{"formula": "rhombohedral ScZr2B2N2", "sg": "R-3m", "xc": "r2SCAN meta-GGA", "volume [Å3/atom]": 11.1}